- aqueous-phase H3PO4 attack that cleaves the Sc–O bond of the Sc-silicate model cluster Sc(OH)2(H2O)-OSi(OH)3, 3 further explicit waters, etchant at 1 mol/L, a path on which the metal first binds the new group: ωB97M-V/SMD//B3LYP-D4 (remark: this method missed its lab check; includes the metal's uptake of water; the metal may hold too few waters; forms with a further bridge, which can be much lower, were left out) ΔG of the product complex vs. separated reactants (25 °C) -88.6 kJ/mol
- Si–Si bond scission by OH⁻ in water for the silicon model cluster Si(SiH3)(OH)2–SiH3, 6 further explicit waters, etchant at 1 mol/L, associative path: ωB97M-V/C-PCM//B3LYP-D4 (remark: this method missed its lab check) ΔG of the product complex vs. separated reactants (25 °C) -133.2 kJ/mol
- hydrolysis of the Si–O bond in SiF3-OSn(OH)3 (tin silicate cluster model) by water in aqueous solution, 3 further explicit waters, in pure water, associative path: r²SCAN-D4/SMD//B3LYP-D4 (remark: this method missed its lab check; includes the metal's uptake of water; the metal may hold too few waters; forms with a further bridge, which can be much lower, were left out) ΔG of the product complex vs. separated reactants (25 °C) -44.2 kJ/mol
- HF-mediated aqueous-phase cleavage of the Si-O bond at SiF2-O in the ring SiF2O(SiH2O)4, standing for SiO2, 3 further explicit waters, etchant at 1 mol/L, associative path: r²SCAN-D4/SMD//B3LYP-D4 (remark: this method missed its lab check) ΔG of the product complex vs. separated reactants (25 °C) 25.7 kJ/mol
- the aqueous cleavage of the Si-Ge bond of SiH2(GeH3)-GeH3 (a cluster model of SiGe) by HF2⁻, no further explicit waters, etchant at 1 mol/L, associative path: DLPNO-CCSD(T)/CBS//B3LYP-D4 plus ωB97M-V/SMD solvation (remark: this method missed its lab check; with so few waters the separated reactants lie too high, so the etchant seems too reactive) ΔG of the product complex vs. separated reactants (25 °C) -59.1 kJ/mol
- oxidation of the Ga–P bond in the GaP cluster model Ga(OH)2(H2O)-PH2 by H2O2 in aqueous solution, 1 further explicit water, etchant at 1 mol/L, multistep oxidation: r²SCAN-D4/SMD//B3LYP-D4 (remark: this method missed its lab check; includes the metal's uptake of water; the metal may hold too few waters) ΔG of the product complex vs. separated reactants (25 °C) -351.8 kJ/mol
- the aqueous cleavage of the Si-Si bond of Si(OH)3-Si(SiH3)(GeH3)2 (a cluster model of SiGe) by HF2⁻, 3 further explicit waters, etchant at 1 mol/L, associative path: ωB97M-V/SMD//B3LYP-D4 (remark: this method missed its lab check) ΔG of the product complex vs. separated reactants (25 °C) -99.1 kJ/mol